Task: estimate the PBEsol result for tetragonal ordered Ca2IrIn0.5Ga0.5N in I4/mmm (remark: doubtful: the cell and its end members may not have kept one structure).
Answer: excess enthalpy over a mechanical mixture of P4/mmm Ca2IrInN and P4/mmm Ca2IrGaN 2.037 meV per atom